In2Al2SbAs2P [Pmm2] (superlattice with 1/1 periodicity) was studied in PBE0, where its calculated band-gap energy equals 1.77 eV.
Within hybrid DFT (HSE06), a sheet of Bi2Te2Se (two layers, parallel, Te over Te) is found to have a VBM depth below vacuum of 5.48 eV.
ordered ZnSe0.5S0.5 [P3m1] (superlattice with 2/2 periodicity) was studied in Stillinger-Weber (force field), where its volume per atom equals 21.3 Å3/atom.
A sheet of CaCl2 (two layers, turned 180°, Cl over Cl) was studied in HSE06@PBE, where its calculated direct band gap equals 7.352 eV.
Within DFT (PBE), Zn4S2TeSe [P-4m2] (superlattice with 1/1 periodicity) (remark: doubtful: it includes the strain energy of another functional's geometry) is found to have a formation energy of -0.69 eV atom⁻¹.
Within PET-OMat-S (machine-learned potential), Cd2Hg2S3Se [Amm2] (1 + 1 superlattice) is found to have a volume per atom of 27.5 Å3/atom.
Within PBE+D3(BJ), a sheet of PtO2 is found to have an electron affinity of 5.30 eV.
Within PBE+D3(BJ), a 2D sheet of InS (bilayer, parallel stacking, S above a hollow site) is found to have an electron affinity of 4.71 eV.